{"formula": "Mg2CoAuN", "sg": "P4/mmm", "xc": "r2SCAN", "free-carrier plasma frequency [eV]": 4.45, "root-mean-square Fermi velocity [×10⁵ m/s]": 6.61, "figure of merit ρ0λ [×10⁻¹⁶ Ω m²]": 17.1, "lowest free-carrier plasma energy [eV]": 2.54, "maximum plasma energy ħω_p [eV]": 6.81, "ρλ along the most favorable axis [×10⁻¹⁶ Ω m²]": 7.74}